SrCaAuSb (F-43m), -0.75% [100] uniaxial strain by evGW0@r²SCAN => computed smallest valence-to-conduction band gap at the same k-point 0.835 eV
In₅AlAs₂Sb₄ (P3m1) by MACE-MPA-0 (machine-learned potential) => bulk modulus B 43 GPa